- TiFeB3 (Cmcm): DFT-r2SCAN cell volume per atom 8 Å^3/atom